MACE-MPA-0 (machine-learned potential) gives substitutional Sb on the Sn site (site 1 of 2) in Sn3CdTe4 [P4/mmm] (site fraction 1/12) a substitution energy E_sub of 0.5 eV.

optPBE-vdW predicts that Au substituting for Pd in Ti3Pd [Pm-3n] (1 in 8) has a substitution energy E_sub of -0.1 eV.

r2SCAN predicts that substitutional Br on the Se site (site 3 of 4) in ZnLi2GeSe4 [Pc] (site fraction 1/16) has a substitution energy E_sub of 0.2 eV.

AM05 predicts that N substituting for S (3-fold site) in Ba2LaCu5S6 [C2/m] (1 in 12) (remark: doubtful: it includes the strain energy of another functional's geometry) has a substitution energy E_sub of 2.5 eV.

vdW-DF predicts that substitutional P on the O site (2-fold site) in Ti2In2O7 [C2/m] (site fraction 1/21) (remark: doubtful: it includes the strain energy of another functional's geometry) has a substitution energy E_sub of 6.5 eV.

r2SCAN gives substitutional Ca on the Sr site (9-fold site) in Cu2Sr3O7 [I4/mmm] (site fraction 1/12) a substitution energy E_sub of 0.0 eV.

r²SCAN+rVV10 gives substitutional Cu on the B site in c-BAs (site fraction 1/27) (remark: doubtful) a substitution energy E_sub of 2.2 eV.

rMS-RPBEl predicts that substitutional Se on the Br site in ThBrCl [P21/m] (site fraction 1/8) (remark: doubtful: it includes the strain energy of another functional's geometry) has a substitution energy E_sub of 0.3 eV.

PET-MAD-S 1.6 (machine-learned potential) gives Ge substituting for Ga in Sc4Pd2CuGa [R-3m] (1 in 4) a substitution energy E_sub of -0.2 eV.

BEEF-vdW predicts that Ba substituting for La in Mg10LaPd2 [Fmmm] (1 in 4) (remark: doubtful: it includes the strain energy of another functional's geometry) has a substitution energy E_sub of 0.4 eV.

BLYP+D3 predicts that substitutional C on the N site (site 2 of 3) in Al2Ga6N3As5 [P1] (site fraction 1/6) (remark: doubtful: it includes the strain energy of another functional's geometry) has a substitution energy E_sub of 1.9 eV.

r2SCAN gives Ti substituting for Nb (site 2 of 2) in Zr3Nb2MoN6 [P3m1] (1 in 8) a substitution energy E_sub of -0.9 eV.

PBEsol predicts that substitutional S on the O site (site 3 of 4) in h-InYO3 (site fraction 1/18) has a substitution energy E_sub of 3.6 eV.

r2SCAN gives substitutional P on the C site in Ti4Mg2CN [P-3m1] (site fraction 1/4) a substitution energy E_sub of 0.8 eV.

PBEsol predicts that substitutional Re on the W site in CrMo2W [P4mm] (site fraction 1/8) has a substitution energy E_sub of 0.1 eV.

r2SCAN gives substitutional Ni on the Au site in AgAuHf [P4/nmm] (site fraction 1/8) a substitution energy E_sub of 0.7 eV.

optB88-vdW predicts that substitutional Se on the Sb site in Pb2K2AsSb [P3m1] (site fraction 1/4) (remark: doubtful) has a substitution energy E_sub of -0.7 eV.

HSE06 gives substitutional Au on the Pt site in L1₂-ordered AgPt3 (site fraction 1/24) a substitution energy E_sub of 0.2 eV.

HSE06 predicts that Sn substituting for P (site 5 of 6) in InGa4BP6 [P3m1] (1 in 24) (remark: doubtful: it includes the strain energy of another functional's geometry) has a substitution energy E_sub of 2.7 eV.

HSE06 gives substitutional Mo on the Si site in A15 Nb3Si [Pm-3n] (site fraction 1/8) a substitution energy E_sub of 1.0 eV.

r²SCAN+D3(BJ) gives substitutional Nb on the Ti site (next to 8 Ru) in Ru3MoTi4 [P4/mmm] (site fraction 1/16) a substitution energy E_sub of 0.8 eV.

r2SCAN predicts that substitutional Nb on the Hf site in InCuNiHf [P-3m1] (site fraction 1/8) has a substitution energy E_sub of 1.0 eV.

PET-MAD-S 1.6 (machine-learned potential) predicts that substitutional Al on the Sn site (6-fold site) in Sn3RuSr [I4mm] (site fraction 1/15) has a substitution energy E_sub of 0.0 eV.

TM predicts that substitutional Pb on the Sn site in rock-salt SnSe (site fraction 1/16) (remark: doubtful: it includes the strain energy of another functional's geometry) has a substitution energy E_sub of -0.1 eV.